Compound & System & Functional & Remark & Result \\
\hline
bond scission of adsorbed CH$_3$CH$_2$CHC that gives CH$_3$CHCHC* and H* on ruthenium (10$\bar{1}$5) & - & harmonic transition-state theory on optB88-vdW//rev-vdW-DF2 & the same calculation in rev-vdW-DF2 missed its lab check on barriers & decadic logarithm of the forward rate coefficient in s⁻¹ at 200 °C 11.9; decadic logarithm of the forward rate coefficient in s⁻¹ at 300 °C 12.0; decadic logarithm of the forward rate coefficient in s⁻¹ at 400 °C 12.1; log10 k$_b$ (s⁻¹ per site, unit coverages) at 300 °C 6.3 \\
ligand substitution [Al(H$_2$O)$_6$]³⁺ + SO$_3$²⁻ → [Al(HSO$_3$)(OH)(H$_2$O)$_4$]⁺ + H$_2$O in water & ligand, in any protonation state: sulfite & LC-ωPBE-D3(BJ)/SMD//B3LYP-D4 with no outer waters & the same calculation in ωB97M-V/SMD missed its lab check; the method's mean absolute error on like measurements is 8.8 log units & log₁₀ K$_{bind}$ (25 °C) 25.9 \\
the reaction chain-C6* → 2 CCC* on Al/Co-terminated CoAl(110) & chain-C6: a chain of bare carbon atoms & rev-vdW-DF2 & - & stretched C–C distance of the dissociating bond in the transition state 2.06 Å; magnitude of the TS imaginary frequency with the slab atoms held fixed 388 cm⁻¹; q$_{ads}$(TS), net Bader charge -3.25 e; zero-point energy correction to the forward activation energy -0.06 eV \\
amorphous Ga2O3 & Ga atom (bonded to 5 O at 1.83 to 2.15 Å) (the higher in coupling of 2 such), defect-free, quenched sample 2 & r2SCAN with semicore states & such values missed their lab check; a learned potential made the glass; the sign means little, as η is near 1 & ⁷¹Ga NMR quadrupolar coupling parameter C_Q 12.8 MHz \\